Computed values

HSE06 predicts that the F–Zr complex (FO–ZrHf) in o-hafnium oxide [Pca2₁, no. 29] (charge 0, spin 1/2, on the O site with 3 Hf at a mean 2.10 Å, about C1 symmetry, nucleus: Hf with 7 O at 2.05 to 2.20 Å, 3.35 Å from the atom with the most spin) (remark: hardly checked against measurements for such a metal; the electron may be partly the host's own; the isotropic part lacks core polarization) has a Hf-177 isotropic HFCC of -5.60 MHz and an axial part (A∥ − A_iso)/2 of the ¹⁷⁷Hf hyperfine tensor of 0.89 MHz.